According to HSE, a regular Si-Si bond with added 2 F near the interface of SiO2 on relaxed Si0.5Ge0.5(001) (0.7 Å into the Si0.5Ge0.5 from interface 2) (remark: one site in one model; one charge is only metastable; this method missed its lab check) has an E(+2/0) − EV, with EV of Si0.5Ge0.5 of -0.74 eV.